{"compound": "cubic yttrium oxide", "space_group": "No. 206", "system": "zirconium dopant on an yttrium site, charge 0, spin 1/2, on the Y site with 6 O at a mean 2.28 Å, about C3 symmetry, nucleus: Y with 6 O at 2.25 to 2.32 Å, 3.5 Å from the atom with the most spin, mean of 3 alike", "method": "PBEsol on HSE06 geometries", "remark": "hardly checked against measurements for such a metal; the isotropic part lacks core polarization", "⁸⁹Y isotropic hyperfine coupling constant [MHz]": -5.03, "⁸⁹Y uniaxial hyperfine constant (A∥ − a_iso)/2 [MHz]": -0.09}
{"compound": "HZO (HfZrO4)", "space_group": "No. 7", "system": "yttrium dopant on a zirconium site neighboring a lanthanum dopant on a hafnium site, polar orthorhombic phase, Hf and Zr in alternate (001) planes, charge -1, spin 1/2, about C1 symmetry, nucleus: Y with 7 O at 2.16 to 2.37 Å, part of the defect, 6.97 Å from the atom with the most spin", "method": "r2SCAN on HSE06 geometries", "remark": "this charge is never the stable one; the defect's images may have set the spin's place; the isotropic part lacks core polarization", "⁸⁹Y isotropic hyperfine coupling constant [MHz]": 0.17, "⁸⁹Y uniaxial hyperfine constant (A∥ − a_iso)/2 [MHz]": -0.02}
{"compound": "o-hafnium oxide", "space_group": "No. 29", "system": "yttrium dopant on a hafnium site, charge +1, spin 1, about C1 symmetry, nucleus: Y with 7 O at 2.14 to 2.41 Å, part of the defect, 4.63 Å from the atom with the most spin", "method": "DFT-HSE06", "remark": "a lower, rearranged state exists; the defect's images may have set the spin's place; the electron may be partly the host's own; the isotropic part lacks core polarization", "⁸⁹Y isotropic hyperfine coupling constant [MHz]": -1.03, "⁸⁹Y uniaxial hyperfine constant (A∥ − a_iso)/2 [MHz]": -0.65}
{"compound": "α-alumina", "space_group": "No. 167", "system": "yttrium dopant on an aluminum site neighboring a carbon dopant on an oxygen site, charge +3, spin 1/2, about C1 symmetry, nucleus: Y with 9 O at 2.01 to 3.01 Å and 1 C at 2.31 Å, part of the defect, 2.31 Å from the atom with the most spin", "method": "DD-PBE0 on HSE06 geometries", "remark": "the isotropic part lacks core polarization", "⁸⁹Y isotropic hyperfine coupling constant [MHz]": -13.5, "⁸⁹Y uniaxial hyperfine constant (A∥ − a_iso)/2 [MHz]": -2.70}
{"compound": "aluminum nitride (AlN)", "system": "yttrium dopant on an aluminum site neighboring a scandium dopant on an aluminum site, charge -1, spin 1/2, about C1 symmetry, nucleus: Y with 5 N at 2.15 to 3.00 Å, part of the defect, 3.05 Å from the atom with the most spin", "method": "DD-PBE0 on HSE06 geometries", "remark": "hardly checked against measurements for such a metal; the isotropic part lacks core polarization", "⁸⁹Y isotropic hyperfine coupling constant [MHz]": -37.1, "⁸⁹Y uniaxial hyperfine constant (A∥ − a_iso)/2 [MHz]": -10.9}